Computed values

PBEsol predicts that MoCoRh5Pb (space group Pmmm) has a lowest ω_opt(Γ) (< 0 if imaginary) of 99.41 cm-1.
HSE06 predicts that Sn2ZnC3N6 (space group C2/m) (at 16 GPa) has a lowest ω_opt(Γ) (< 0 if imaginary) of -213.2 cm-1.